First-principles data

| formula | symmetry | case | method | remark | result |
|---|---|---|---|---|---|
| ScVO3 | Pnma | - | GAM | - | largest spin moment on one atom 1.890 μB |
| SrPdIn | P-62m | (10-10) surface, 13.0 Å film | r2SCAN+D3(BJ)-ATM | - | work function 2.55 eV |
| Mg2Pd5Al | Pbam | (100) surface, 10.8 Å film | r²SCAN | - | computed band gap 0.00 eV |
| LaYIr2P2O2 | P4mm, no. 99 | Se_P (site 1 of 2), substitution level 1/8 | r2SCAN+SOC | - | density of states within about 0.4 eV of the Fermi level 0.227 states/eV per atom |
| MgZnCdSe2Te | Cmc2_1, no. 36 | - | GLLB-SC | - | mean electron mass 0.15 m_e |
| Y3AuAl3Si2 | P31m, no. 157 | V_Si^{0}, 27-atom supercell | r²SCAN | - | density of states within about 0.4 eV of the Fermi level 0.417 states/eV per atom |
| HgHI | P1, no. 1 | sheet, thickness 1 layer | HSE06+D3 | - | computed band gap 2.45 eV |
| Al4PSb3 | R3m | neutral Al vacancy (site 1 of 4), 32-atom cell, from the pure elements | DFT-LDA | doubtful | defect formation energy 2.31 eV |
| ordered Mg0.2Cd0.6Hg0.2Te | Cm, no. 8 | (010)-oriented surface, 9.2 Å thin film | r²SCAN | - | ionization energy 5.58 eV |
| Nb3V4Sn2 | P-3m1, no. 164 | - | r2SCAN+SOC | - | density of states within about 0.2 eV of the Fermi level 1.049 states/eV per atom |
| Pt2TiPdSiGe | P4mm, no. 99 | - | GGA-PBEsol | - | volume 15.3 Å³/atom |
| Ba3MgTaNbO9 | P3m1, no. 156 | Ba_i^{0}, 30-site supercell, all Δμ = 0 relative to the elemental phases | r²SCAN | - | defect formation energy 8.43 eV |